[r²SCAN] MgZnGa4O8 (space group #160), neutral vacant Ga site (Va_Ga) (6-fold site), 56 atoms/cell: mean radial displacement of the defect's first coordination shell (positive outward) = 0.150 Å, largest atomic shift in the host crystal = 0.171 Å
[HSE] HfSn3S6Se2 (space group #12), neutral F interstitial (F_i), 24 atoms/cell: calculated widest band gap in the vicinity of the Fermi level = 0.967 eV, calculated HOMO-LUMO gap = 0.000 eV
[HISS+SOC] Pb4Cd2S3Se3 (space group C2/m), (010) surface, 18.5 Å film: calculated bandgap = 0.80 eV
[r²SCAN] SrCrNiP2 (space group #119), (100) slab, t_film = 7.6 Å (remark: doubtful): specific surface energy = 1.47 J/m²
[r²SCAN+D4] RbTlS (space group #156), S-site Te (Te_S), 1 out of 9: ΔE_sub = 0.24 eV
[MS0] Fe7Co (space group #123): density of states N(E) averaged over approximately E_F ± 0.4 eV = 0.607 states/eV per atom, spin polarization ratio near the Fermi energy = 35.22 %, maximum local spin moment = 2.569 μB
[GGA-PBEsol] ZrTi2Al5 (space group #12), neutral vacant Zr site (Va_Zr), 32-atom cell, chemical potentials of the pure elements (remark: doubtful: it relaxed to a cell whose proportions differ from the given one's by over 8%): formation enthalpy = 2.89 eV
[r²SCAN] CsYSnCl6 (space group #149), (11-20) slab, t_film = 7.2 Å (remark: doubtful: it includes the strain energy of another functional's geometry): specific surface energy = 0.13 J/m²
[MACE-MPA-0 (machine-learned potential)] BaHfSe3 (space group #63), (001) slab, t_film = 10.4 Å: specific surface energy = 0.30 J/m²
[r²SCAN] MgLaPd2Ge2 (space group #164), (10-10) slab, t_film = 3.7 Å: specific surface energy = 1.39 J/m²
[r²SCAN+D3(BJ)] ordered Sb2S1.5Te1.5 (space group #10), nanosheet, 3-layer stack: nearest-neighbor distance averaged over all atoms = 2.740 Å, thickness excluding van der Waals radii = 28.02 Å, average layer-to-layer distance = 10.19 Å
[PBEsol+DMFT] MnGa12 (space group #204): largest long-lived d-shell local moment in the paramagnetic state = 0.846 μB, maximum equal-time d-shell moment = 2.236 μB, quasiparticle mass enhancement = 1.394
[BEEF-vdW] Pd5CuSe8 (space group #119), neutral vacant Se site (Va_Se) (next to 4 Pd), 28 atoms/cell: density of states N(E) averaged over approximately E_F ± 0.4 eV = 0.524 states/eV per atom
[r²SCAN+rVV10] TiMo6Co (space group #12): density of states N(E) averaged over approximately E_F ± 0.4 eV = 0.730 states/eV per atom, spin polarization ratio near the Fermi energy = 8.99 %, maximum local spin moment = 1.891 μB
[PET-OMat-S (machine-learned potential)] Zr2VAl3 (space group R-3m), neutral Zr-on-V antisite, 24-atom cell, from the pure elements: formation enthalpy = 0.41 eV
[r²SCAN] Ag3Zn3In (space group #176), (0001) slab, t_film = 11.6 Å: calculated bandgap = 0.00 eV